Calculated properties

With HISS, we obtain for Mn4AlGe in Pmc21, No. 26 a density of states within about 0.4 eV of the Fermi energy of 0.333 states/eV per atom, a spin polarization near EF of -25.03 % and a highest spin magnetic moment among all atomic sites of 4.077 μB.
Calculations on the (11-20) surface of Hf2PSe in R3m (5.4 Å film) with r²SCAN yield a density of states within about 0.2 eV of the Fermi energy of 0.427 states/eV per atom.
Calculations on C substituting for N (site 2 of 3) in α-P3N5 in C2/c (1 in 20) with HSE06 yield a lattice parameter a of 8.144 Å, a cell parameter along the b axis of 5.876 Å, a length of lattice vector c of 9.197 Å, a ⟨dNN⟩ (dopant site, 2-fold coordination) of 1.657 Å and a relative change in volume per atom of 0.578 %.
With HSE06, we obtain for a neutral Zn vacancy (site 2 of 3) in Mg3Cd2Zn3S8 in Pm (32-atom cell) (remark: doubtful: the cell, or its vacuum, may be too small for this result) a calculated maximum bandgap in the neighbourhood of the Fermi energy of 2.994 eV and a calculated ε(lowest unoccupied) − ε(highest occupied) of 2.994 eV.
With vdW-DF2, we obtain for ScTiNi in Pnma, No. 62 (remark: doubtful: it includes the strain energy of another functional's geometry) a formation energy from the elements of -0.4 eV/atom.
With HSE06, we obtain for ZrNi3Ge2 in P63/mmc, No. 194 (remark: doubtful: it includes the strain energy of another functional's geometry) a formation energy from the elements of -0.6 eV/atom.
With r²SCAN, we obtain for a (100)-oriented BaCrO4 surface in I41/amd, No. 141 (7.8 Å film) a surface energy γ of 0.3 J/m^2.
With revTPSS, we obtain for substitutional P on the Se site (P_Se) (site 4 of 8) in a sheet of ordered Hf0.6Zr0.4S0.4Se1.6 (12.5% P) a work function φ of 6.0 eV.